DFT-r2SCAN run on ordered Cd0.25Hg0.25Zn0.5Se in P3m1, no. 156, strained +2.25% in shear between [11-20] and [1-100] (remark: without LO-TO splitting) finished: highest-frequency Γ mode without LO–TO splitting = 226 cm-1
DFT-PBEsol run on α-BiFeO3 (remark: without LO-TO splitting) finished: highest-frequency Γ mode without LO–TO splitting = 562 cm-1; vs lab value: highest zone-centre phonon = 525 cm⁻¹ (rhombohedral R3c, bulk sample, E mode, Raman spectroscopy)
DFT-r2SCAN run on Cs2BaCl2Br2 in I4/mmm (remark: without LO-TO splitting) finished: highest-frequency Γ mode without LO–TO splitting = 232 cm-1
DFT-HSE06 run on YNbO4 in P2/c, no. 13, -2.4% [100] uniaxial strain (remark: without LO-TO splitting) finished: highest-frequency Γ mode without LO–TO splitting = 836 cm-1; vs lab value: unstrained YNbO4 (M fergusonite (monoclinic), C2/c): highest zone-centre phonon = 815 cm⁻¹ (powder, Raman-active modes only, Raman spectroscopy)